Simulation summary

Q: What does r2SCAN meta-GGA give for Sr2La2O5 in P21/m?
A: The theoretical density is 5.76 g/cm³, the energy above the convex hull of competing phases is 35 meV/atom and the cohesion energy is 6.18 eV atom⁻¹.